Simulation summary

compound  space group  system  method  E_vac − EF [eV]
TiVSi2  Immm  (100) surface, 5.1 Å film  r2SCAN  4.1